DFT results

SrMgAu2Si in I-4m2 by r2SCAN → mean net atomic charge of Sr from Bader analysis 1.43 e, mean net atomic charge of Mg from Bader analysis 1.55 e, mean net atomic charge of Au from Bader analysis -1.51 e, mean net atomic charge of Si from Bader analysis 0.03 e
Y2Au3Zn9 in Cmcm by r2SCAN → mean net atomic charge of Y from Bader analysis 1.70 e, mean net atomic charge of Au from Bader analysis -1.24 e, mean net atomic charge of Zn from Bader analysis 0.04 e
CsCuZrTeSe2 in Cmcm by r2SCAN+rVV10 → mean net atomic charge of Cs from Bader analysis 0.79 e, mean net atomic charge of Cu from Bader analysis 0.25 e, mean net atomic charge of Zr from Bader analysis 1.96 e, mean net atomic charge of Te from Bader analysis -0.84 e, mean net atomic charge of Se from Bader analysis -1.08 e
Cd2Fe3O8 in C2 by r2SCAN+U → mean net atomic charge of Cd from Bader analysis 1.40 e, mean net atomic charge of Fe from Bader analysis 1.96 e, mean net atomic charge of O from Bader analysis -1.08 e
VP2O6 in C2/c by r2SCAN+U → mean net atomic charge of V from Bader analysis 1.61 e, mean net atomic charge of P from Bader analysis 3.89 e, mean net atomic charge of O from Bader analysis -1.57 e
Gd2RhGa4Ge2 in I4/mmm by r2SCAN → mean net atomic charge of Gd from Bader analysis 1.43 e, mean net atomic charge of Rh from Bader analysis -1.10 e, mean net atomic charge of Ga from Bader analysis 0.18 e, mean net atomic charge of Ge from Bader analysis -1.25 e
BiFePaO5 in C2/c by r2SCAN+U → mean net atomic charge of Bi from Bader analysis 1.93 e, mean net atomic charge of Fe from Bader analysis 1.39 e, mean net atomic charge of Pa from Bader analysis 2.98 e, mean net atomic charge of O from Bader analysis -1.26 e
Ru2GaSn in P4/mmm by r2SCAN → mean net atomic charge of Ru from Bader analysis -0.64 e, mean net atomic charge of Ga from Bader analysis 0.55 e, mean net atomic charge of Sn from Bader analysis 0.72 e
Cs2KCa2Br7 in I4/mmm by r2SCAN+rVV10 → mean net atomic charge of Cs from Bader analysis 0.86 e, mean net atomic charge of K from Bader analysis 0.91 e, mean net atomic charge of Ca from Bader analysis 1.54 e, mean net atomic charge of Br from Bader analysis -0.82 e
Ti2NbAs2 in P4/mbm by r2SCAN → mean net atomic charge of Ti from Bader analysis 1.25 e, mean net atomic charge of Nb from Bader analysis 0.47 e, mean net atomic charge of As from Bader analysis -1.49 e
RbK4I4Br in I4/m by r2SCAN+rVV10 → mean net atomic charge of Rb from Bader analysis 0.82 e, mean net atomic charge of K from Bader analysis 0.83 e, mean net atomic charge of I from Bader analysis -0.82 e, mean net atomic charge of Br from Bader analysis -0.85 e
Ba2Pt9Ga16 in Immm by r2SCAN → mean net atomic charge of Ba from Bader analysis 1.26 e, mean net atomic charge of Pt from Bader analysis -1.28 e, mean net atomic charge of Ga from Bader analysis 0.56 e
MgVO3 in Pnma by r2SCAN+U → mean net atomic charge of Mg from Bader analysis 1.77 e, mean net atomic charge of V from Bader analysis 2.22 e, mean net atomic charge of O from Bader analysis -1.33 e
RaCoO3 in P63/mmc by r2SCAN+U → mean net atomic charge of Ra from Bader analysis 1.68 e, mean net atomic charge of Co from Bader analysis 1.61 e, mean net atomic charge of O from Bader analysis -1.10 e
Rb3SBr in Pnma by r2SCAN+rVV10 → mean net atomic charge of Rb from Bader analysis 0.79 e, mean net atomic charge of S from Bader analysis -1.52 e, mean net atomic charge of Br from Bader analysis -0.85 e
UAsSe4 in P2/m by r2SCAN+rVV10 → mean net atomic charge of U from Bader analysis 1.97 e, mean net atomic charge of As from Bader analysis 0.68 e, mean net atomic charge of Se from Bader analysis -0.66 e